DFT results

Compound	Space group	Functional	Remark	E_f [eV atom⁻¹]	experiment
BaInGe	Pnma	GAM	-	-0.21	-
ZrAl	P4/mmm	PET-OMAD-S (machine-learned potential)	-	-0.47	ZrAl (Cmcm): formation enthalpy -85 kJ/mol
TiMoGe	I4/mmm	PBEsol	-	-0.47	-
GaB4N3P2	Imm2	optB88-vdW	-	-0.27	-
Cd2Mg5O7	R3m	r2SCAN	-	-2.32	-
RbSnGaF6	P1	r2SCAN	doubtful	-2.79	-
BaYCu2Ge2	P-3m1	OFR2	doubtful: it includes the strain energy of another functional's geometry	-0.59	-
AlVW	P3m1	MACE-MPA-0 (machine-learned potential)	-	-0.11	-
LaPdNiZn	R3m	RPA@r2SCAN	-	-0.51	-
Sc2MnAuC	P4/mmm	AM05	not the ground state; doubtful: it includes the strain energy of another functional's geometry	-0.47	-
BeHgGe2As4	I-42m	PBEsol+D3(BJ)	doubtful: it includes the strain energy of another functional's geometry	0.02	-
In5GaP4Sb2	C222	WC	doubtful: it includes the strain energy of another functional's geometry	-0.13	-
CoNi3	I4/mmm	PBEsol	-	0.00	-
TiMoVCrC2	P4mm	LAK	-	-0.30	-
LaInS2	R-3m	SCAN	doubtful: it includes the strain energy of another functional's geometry	-1.47	-
HfIn2Al	I-4m2	HSE06	-	-0.19	-
Ca4AlGa3O10	Fmm2	SevenNet-l3i5 (machine-learned potential)	-	-2.52	-
Au2AgAl	P4/mmm	MS1	-	-0.35	-
ZrLiAg	P4/nmm	vdW-DF	doubtful: it includes the strain energy of another functional's geometry	-0.03	-
ZrTiHfS6	Cm	MACE-MPA-0+D3(BJ) (machine-learned potential)	-	-1.56	-
Sr3SbBr3	Pm-3m	r2SCAN+SOC	-	-2.12	-
Rh3Pt	Pm-3m	RPA@r2SCAN	-	-0.01	-
VRuPtPd	Pmmm	TM	-	-0.25	-
La2Co4Ge3As	Amm2	r2SCAN	-	-0.61	-
CuAg2Al3S6	C2	PBEsol	-	-0.76	-
Hf6W3Pd2Au	Cmmm	PET-MAD-S 1.6 (machine-learned potential)	-	-0.33	-
LiAgSc2Se3Te	P1	PBEsol	-	-1.06	-
CaPdAuGa2	I-4m2	SCAN	doubtful: it includes the strain energy of another functional's geometry	-0.73	-
InAl5As3Sb3	P3m1	PET-OMAD-S (machine-learned potential)	-	-0.21	-
HfVF6	Fm-3m	HSE06	-	-3.72	-
LaO2	C2/m	optB86b-vdW	doubtful: it includes the strain energy of another functional's geometry	-3.17	-
YMgAl	P-62m	HSE06	doubtful: it includes the strain energy of another functional's geometry	-0.23	-